La2Pt2In in P4/mbm, tetragonal by DFT (PBEsol) => Voigt–Reuss–Hill shear modulus 33.24 GPa, modulus of elasticity (Hill average) 89.14 GPa, stiffness matrix element C11 122.8 GPa, stiffness matrix element C12 75.28 GPa, stiffness matrix element C13 78.52 GPa, stiffness matrix element C33 130.1 GPa
WRu3 in Imm2, orthorhombic, -4.5% uniaxial strain along [001] by DFT (PBEsol) => mean atomic volume 14 Å³ per atom